First-principles data

crystal, system, method, remark, result
the reaction N2H4* → 2 NH2* on Mo(110) precovered with 2.7 N(CH3)2 per nm², 1.12 nm² cell, r2SCAN+rVV10//rev-vdW-DF2, the same calculation in rev-vdW-DF2 missed its lab check on clean surfaces' barriers; any barrier to entering the layer is left out, apparent activation energy relative to the gas-phase reactant -1.20 eV
Al(CH3)2Cl* → Al(CH3)Cl* + CH3* on Al/Ni-terminated NiAl(110) with 22.4 Ni/nm² preadsorbed, simulation cell of 0.94 nm² in the surface plane, RPBE//rev-vdW-DF2, the surface itself rearranges, "apparent activation energy relative to the gas-phase reactant -1.21 eV; transition-state destabilisation relative to the clean surface, both energies referenced to the gas (positive = less stable) -1.27 eV"
reaction HCOOH* → HCO* + OH* on Ir(111) precovered with 1.9 hfac per nm², "1.61 nm² cell, hfac: hexafluoroacetylacetonate", r2SCAN+rVV10//rev-vdW-DF2, the same calculation in rev-vdW-DF2 missed its lab check on clean surfaces' barriers; any barrier to entering the layer is left out, apparent activation energy relative to the gas-phase reactant -0.67 eV
the reaction RhCl(PF3)2* → Rh(PF3)2* + Cl* on Rh(211) precovered with 11.2 B per nm², 1.78 nm² cell, rev-vdW-DF2, "this method missed its lab check on clean surfaces' barriers; the surface itself rearranges; only an estimate, as no saddle converged", apparent activation energy relative to the gas-phase reactant -3.86 eV
HCOOH* → HCO* + OH* on the Ru(0001) surface with 1.3 (Cp) nm⁻² preadsorbed, simulation cell of 1.59 nm² in the surface plane, RPBE//rev-vdW-DF2, any barrier to entering the layer is left out, apparent activation energy relative to the gas-phase reactant 0.44 eV
Si3H8(ads) → SiH3SiHSiH3(ads) + H(ads) on Me-amd-precovered (3.2 nm⁻²) Co/Si-terminated CoSi(100), "1.56 nm² cell, Me-amd: N,N'-dimethylacetamidinate", optB88-vdW//rev-vdW-DF2, "the same calculation in rev-vdW-DF2 missed its lab check on clean surfaces' barriers; the layer has a lower arrangement that the search missed; the barrier may be far too high, as the path may not begin at the reactant's lowest pose", apparent activation energy relative to the gas-phase reactant 0.72 eV
reaction Al(C2H5)3* → Al(C2H5)2* + C2H5* on Al-terminated Al3Ti(110) precovered with 2.9 CH3CH(CH3)O per nm², simulation cell of 1.4 nm² in the surface plane, r2SCAN+rVV10//rev-vdW-DF2, the same calculation in rev-vdW-DF2 missed its lab check on clean surfaces' barriers; the layer rearranges into a lower form than its reference; any barrier to entering the layer is left out, apparent activation energy relative to the gas-phase reactant -0.92 eV
reaction Al(dmap)(CH3)2* → Al(CH3)2* + dmap* on Ni(111), dmap: 1-dimethylamino-2-propoxide, RPBE//rev-vdW-DF2, "only an estimate, as no saddle converged; further bonds break past the saddle", apparent activation energy relative to the gas-phase reactant 2.09 eV
Al(CH3)2Cl(ad) → Al(CH3)2(ad) + Cl(ad) on Al/Sc-terminated Al3Sc(111) precovered with 7.7 × 10¹⁴ Br atoms/cm², simulation cell of 1.16 nm² in the surface plane, optB88-vdW//rev-vdW-DF2, the same calculation in rev-vdW-DF2 missed its lab check on clean surfaces' barriers; the saddle has no imaginary mode on a rigid slab; any barrier to entering the layer is left out; the saddle is mainly another motion than the bond's breaking, apparent activation energy relative to the gas-phase reactant 0.40 eV
the reaction SiH3N(CH3)2* → N(CH3)2* + SiH3* on Si-terminated NbSi2(10-12) precovered with 5.2 I per nm², 1.53 nm² cell, RPBE//rev-vdW-DF2, "the layer rearranges into a higher form than its reference, and a lower one may exist; further bonds break past the saddle", apparent activation energy relative to the gas-phase reactant 2.29 eV
reaction Mo((CH3)3CN)2(N(CH3)2)2* → Mo(CH3C(CH2)(CH3)N)((CH3)3CN)(N(CH3)2)2* + H* on Si-terminated tetragonal MoSi2(112) precovered with 1.8 (CH3)3CN per nm², simulation cell of 1.65 nm² in the surface plane, RPBE//rev-vdW-DF2, the surface itself rearranges, apparent activation energy relative to the gas-phase reactant 4.83 eV
surface step Al(acac)(CH3)2* → Al(acac)(CH3)* + CH3* over Pt(111), acac: acetylacetonate, optB88-vdW//rev-vdW-DF2, the same calculation in rev-vdW-DF2 missed its lab check, apparent activation energy relative to the gas-phase reactant -1.50 eV
the reaction SiCl(CH3)3* → SiCl(CH3)2* + CH3* on W(110), -, RPBE//rev-vdW-DF2, "the path may rise further; a lower path, on which other bonds change too, may exist; only an estimate, as no saddle converged; further bonds break past the saddle", apparent activation energy relative to the gas-phase reactant 1.31 eV
reaction AlCpI2* → AlI2* + (Cp)* on Al/Cu-terminated η2-CuAl(001) (axes b < c < a), -, r2SCAN+rVV10//rev-vdW-DF2, the same calculation in rev-vdW-DF2 missed its lab check, apparent activation energy relative to the gas-phase reactant -1.73 eV
reaction SiHCl3* → SiHCl2* + Cl* on Si-terminated PtSi(011) (axes b < a < c) precovered with 3.8 PF3 per nm², simulation cell of 1.58 nm² in the surface plane, RPBE//rev-vdW-DF2, "the layer has a lower arrangement that the search missed; the barrier may be too high, as the path starts above the reactants' lowest state; the layer rearranges into a higher form than its reference, and a lower one may exist; the saddle is mainly another motion than the bond's breaking", apparent activation energy relative to the gas-phase reactant 1.81 eV
the reaction Ti(CH3)2Cp2* → Ti(cyclo[CCHCHCHCH])(CH3)2(Cp)* + H* on Si-terminated C54-TiSi2(111) precovered with 8.8 Si per nm², 1.82 nm² cell, r2SCAN+rVV10//rev-vdW-DF2, the same calculation in rev-vdW-DF2 missed its lab check on clean surfaces' barriers; the search may have missed a lower arrangement of the layer, apparent activation energy relative to the gas-phase reactant 0.15 eV
the reaction Si(CH3)3(OC(CH3)(CHC(CH3)(O)))* → acac* + Si(CH3)3* on Co(0001), acac: acetylacetonate, RPBE//rev-vdW-DF2, -, apparent activation energy relative to the gas-phase reactant 2.09 eV
"SiH2Cl2* → SiH2Cl* + Cl* on I-precovered, Si-terminated Mo3Si(110) (5.9 I/nm²)", simulation cell of 1.35 nm² in the surface plane, RPBE//rev-vdW-DF2, "the saddle has no imaginary mode on a rigid slab; the layer rearranges into a higher form than its reference, and a lower one may exist; any barrier to entering the layer is left out; DFT didn't follow the whole path", apparent activation energy relative to the gas-phase reactant 3.10 eV
Ni(CH2CHCH2)2(ad) → Ni(CH2CHCH2)(CH2CHCH)(ad) + H(ad) on Ni/Si-terminated NiSi(111) precovered with 5.2 × 10¹⁴ Cl atoms/cm², simulation cell of 1.16 nm² in the surface plane, RPBE//rev-vdW-DF2, "the barrier may be too high, as the path starts above the reactants' lowest state; the layer rearranges into a higher form than its reference, and a lower one may exist; the search may have missed a lower arrangement of the layer", apparent activation energy relative to the gas-phase reactant 1.92 eV
reaction SiH3N(CH3)2* → N(CH3)2* + SiH3* on Si-terminated TaSi2(10-12) precovered with 3.9 N(CH3)2 per nm², simulation cell of 1.53 nm² in the surface plane, r2SCAN+rVV10//rev-vdW-DF2, "the same calculation in rev-vdW-DF2 missed its lab check on clean surfaces' barriers; the barrier may be far too high, as the path may not begin at the reactant's lowest pose; the layer rearranges into a higher form than its reference, and a lower one may exist; a lower path, on which other bonds change too, may exist", apparent activation energy relative to the gas-phase reactant 0.75 eV
reaction Ru(EtCp)2* → Ru(EtCp)* + (EtCp)* on Al-terminated RuAl(100) precovered with 6.2 CH3 per nm², simulation cell of 1.61 nm² in the surface plane, RPBE//rev-vdW-DF2, "only an estimate, as no saddle converged", apparent activation energy relative to the gas-phase reactant 4.30 eV
dissociation Si2H6* → SiH3SiH2* + H* on the mixed Ru/Si-terminated RuSi(110) surface (CsCl structure) precovered with 3.1 PF3 per nm², simulation cell of 0.97 nm² in the surface plane, rev-vdW-DF2, this method missed its lab check on clean surfaces' barriers, "apparent activation energy relative to the gas-phase reactant -1.41 eV; transition-state destabilisation relative to the clean surface, both energies referenced to the gas (positive = less stable) 0.91 eV"